Calculated properties

crystal, symmetry, method, result
V2MoB6, P6/mmm, DFT (r2SCAN), imaginary part of the interband dielectric function at 0.5 eV 47; imaginary part of the interband dielectric function at 0.75 eV 40; imaginary part of the interband dielectric function at 1 eV 65; imaginary part of the interband dielectric function at 1.25 eV 52; imaginary part of the interband dielectric function at 1.5 eV 36; imaginary part of the interband dielectric function at 2 eV 14
monoclinic cobalt monogermanide, C2/m, DFT (r2SCAN), imaginary part of the interband dielectric function at 0.5 eV 26; imaginary part of the interband dielectric function at 0.75 eV 20; imaginary part of the interband dielectric function at 1 eV 19; imaginary part of the interband dielectric function at 1.25 eV 22; imaginary part of the interband dielectric function at 1.5 eV 21; imaginary part of the interband dielectric function at 2 eV 15
YHf4Rh5, P4/mmm, DFT (r2SCAN), imaginary part of the interband dielectric function at 3 eV 8.9; imaginary part of the interband dielectric function at 5 eV 13
Ca5Pt2Au2, Cmce, DFT (r2SCAN), imaginary part of the interband dielectric function at 0.5 eV 52; imaginary part of the interband dielectric function at 0.75 eV 41; imaginary part of the interband dielectric function at 1 eV 36; imaginary part of the interband dielectric function at 1.25 eV 21; imaginary part of the interband dielectric function at 1.5 eV 16; imaginary part of the interband dielectric function at 2 eV 11